Formula & Symmetry & System & Theory & Remark & Result \\
\hline
an extra Sb atom in amorphous InGaZnO4 & - & Fermi level at mid-gap & r²SCAN & not checked against measurements; a learned potential made the glass; the cell was lower at charge +3 and +4, which isn't counted & lowest-energy charge state 5 e \\
Co interstitial in carbon-doped oxide (SiCOH) with CH3:Si = 2:3 & - & Fermi level at mid-gap & r²SCAN & not checked against measurements; the glass is a bond-switching model; a higher charge may be more stable & lowest-energy charge state 1 e \\
additional rhodium atom in the amorphous Si3N4 matrix & - & Fermi level at mid-gap & r²SCAN & not checked against measurements; a learned potential made the glass; no lower charge was tried; the guest binds to a flaw of the glass in some cells & lowest-energy charge state -1 e \\
AlN & P6_3mc & substitutional Si on the Al site at a pure-edge threading dislocation (b = a), Burgers vector 1/3⟨11-20⟩, line along [0001], glide plane (1-100), core structure: 4 ring, one defect per 10.0 Å of line & HSE06 on r2SCAN geometries & not checked against measurements & lowest-formation-energy charge state in the dislocation core, EF at midgap 1 e; most stable charge state in the bulk with the Fermi level at mid-gap 1 e; charge transition level ε(+1/0) at the dislocation core, relative to the bulk VBM 3.38 eV; charge transition level ε(0/-1) at the dislocation core, relative to the bulk VBM 3.58 eV \\
Ru interstitial in amorphous SiBCN with an H content of 8% & - & Fermi level at mid-gap & HSE06 on r2SCAN geometries & not checked against measurements; the glass is a bond-switching model; the guest binds to a flaw of the glass in some cells & lowest-energy charge state 0.00 e \\
additional potassium atom in the amorphous InGaZnO4 matrix & - & Fermi level at mid-gap & r²SCAN & not checked against measurements; a learned potential made the glass & lowest-energy charge state 1 e \\
interstitial Sb in a-SiCN:H with 39 at.% H & - & Fermi level at mid-gap & r²SCAN & not checked against measurements; the glass is a bond-switching model & lowest-energy charge state 0.00 e \\
an extra K atom in amorphous Si2N2O & - & Fermi level at mid-gap & PBEsol on r2SCAN geometries & not checked against measurements; a learned potential made the glass; the guest binds to a flaw of the glass in some cells & lowest-energy charge state 1 e \\